When a-Ga$_{15}$Ge$_{9}$As$_{22}$S$_{54}$ is calculated with r²SCAN+D3 (remark: a learned potential made the glass), the ΔE$_{f}$ is -0.320 eV per atom. When a-Ga$_{7}$Ge$_{34}$As$_{19}$S$_{40}$ is calculated with r²SCAN+D3 (remark: a learned potential made the glass), the ΔE$_{f}$ is -0.178 eV per atom.